[DFT-r2SCAN] rubidium hexafluorosilicate (Fm3̄m, No. 225): formation energy = -3.42 eV per atom; vs experiment: formation enthalpy -2838 kJ/mol (single crystal, 298 K)
[r2SCAN+U] K₃Cu₂RhF₉ (C2/m, No. 12): formation energy = -2.31 eV per atom